Computed values

When K3Ag3SbAs in R3m is calculated with rev-vdW-DF2 (remark: doubtful: it includes the strain energy of another functional's geometry), the energy of mixing from K3Ag3Sb2 and K3Ag3As2 in the R-3m structure is 4.081 meV/atom.
When the (100) surface of Sc<sub>3</sub>SnO in P4/mbm (6.2 Å film) is calculated with hybrid DFT (HSE06) (remark: doubtful: it includes the strain energy of another functional's geometry), the surface energy is 1.26 J/m2.